a RbGeO6I(11-20) slab (space group P312, no. 149) (thickness t = 5.1 Å) was studied in MGGAC, where its computed energy band gap equals 2.33 eV.
InLaO3 (space group Imma, no. 74) was studied in r²SCAN, where its computed energy band gap equals 3.36 eV.
Within HISS, a (100) thin film of Ti2C (around 10 angstroms thick, outermost titanium swapped out for chromium) is found to have a computed energy band gap of 0.00 eV.
Within SOGGA, a TlCs2Cl5(100) slab (space group I4mm, no. 107) (thickness t = 11.6 Å) is found to have a computed energy band gap of 2.49 eV.
The (101) surface of Cr3B2 (space group P4/mbm) (8.9 Å film) was studied in HSE06, where its computed energy band gap equals 0.00 eV. Experiment gives bulk Cr3B2 (phase not stated) a band gap of 0 eV (metallic, no gap).
Al3Ag4 (space group C2/m, no. 12) was studied in HSE06, where its computed energy band gap equals 0.00 eV.
cubic CdTe was studied in WC, where its computed energy band gap equals 0.52 eV. Experiment gives CdTe (F-43m) a band gap of 1.5 eV (sphalerite, at Γ).
a Zn2Sr3Ba(110) slab (space group P4mm, no. 99) (thickness t = 11.1 Å) was studied in PBEsol, where its computed energy band gap equals 0.00 eV.